{"formula": "CaCoGa3", "sg": "C2/m", "xc": "r2SCAN", "elastic constant (C44) [GPa]": 38.6, "elastic constant (C55) [GPa]": 46.8, "elastic constant (C66) [GPa]": 48.1, "elastic constant (C15) [GPa]": -13.5, "elastic constant (C25) [GPa]": -4.0, "elastic constant (C35) [GPa]": 7.0}